[PET-MAD-S 1.6 (machine-learned potential)] ZrTa₃Si₂ (Pmc2₁), ε_biax = -1.5% in the (001) plane: E_strain = 7.614 meV/atom, ⟨σ_∥⟩ (tension positive) = -5.075 GPa
[DFT (PBE)] AgMnSi (F4̄3m): cell volume per atom = 18.1 Å³/atom